Calculated properties

Compound & Space group & System & Method & d_min(Si–Si) at the defect (cell of 64 lattice sites, single k-point) [angstrom] & net integrated spin magnetization [μ_B] \\
\hline
diamond cubic Si & Fd-3m, No. 227 & Si interstitial (Si_i), charge -1, C2v symmetry & DFT (r2SCAN) & 2.261 & 1 \\